crystal  symmetry  case  method  remark  result
α-quartz SiO2  -  carbon-potassium pair (C_O–K_i), charge -1, C1 symmetry, local vibrational mode: the only one, in a phonon gap  r2SCAN  its lab check passed, but had no case like this  harmonic wavenumber 1030 cm-1
m-ZrO2  -  aluminum-carbon pair (Al_Zr–C_O), charge +3, at a 3-fold site of O, C1 symmetry, local vibrational mode: the 3rd highest of 3  HSE06 at r²SCAN's lattice  its lab check passed, but had no case like this; may lie within the host's longitudinal optical band  harmonic wavenumber 838 cm-1
monoclinic HfO2  P21/c  Si on Hf's site next to interstitial N, charge +3, C1 symmetry, local vibrational mode: the 3rd highest of 4  HSE06 at r²SCAN's lattice  its lab check passed, but had no case like this; may lie within the host's longitudinal optical band  harmonic wavenumber 926 cm-1
AlAs  -  oxygen-hydrogen pair (O_As–H_i), charge 0, Cs symmetry, local vibrational mode: the 5th highest of 10 found about its light atoms  r2SCAN  further local modes may be missing  harmonic wavenumber 462 cm-1; harmonic wavenumber (¹⁸O in place of ¹⁶O at the defect's O) 450 cm-1